crystal, symmetry, theory, remark, energy relative to the composition-weighted average of Li3Cu2O4 and Li3Ag2O4 in their C2/m forms [meV per atom]
Li3CuAgO4, Cm, PBEsol, doubtful: the cell and its end members may not have kept one structure, 12.14